| crystal | functional | remark | thermochemical reaction threshold ΔE(0 K) [eV] |
|---|---|---|---|
| electron-induced ion-pair dissociation of gaseous Ru(CO)$_2$(NH$_3$) into CO⁺ and Ru(CO)(NH$_3$)⁻ | ωB97M-V//ωB97X-D3(BJ) | not checked against measurements | 15.34 |
| F⁻ production by DEA to gas-phase AlHF with AlH as the neutral fragment | ωB97M-V//ωB97X-D3(BJ) | not checked against measurements | 1.78 |
| gas-phase dissociative ionization e⁻ + Ru(CO)3(NMe3) → Ru(CO)3 + NMe3⁺ + 2 e⁻ | r2SCAN-D4//ωB97X-D3(BJ) | not checked against measurements | 9.11 |
| gas-phase dipolar dissociation e⁻ + MgI → Mg⁺ + I⁻ + e⁻ | ωB97M-V//ωB97X-D3(BJ) | not checked against measurements | 6.45 |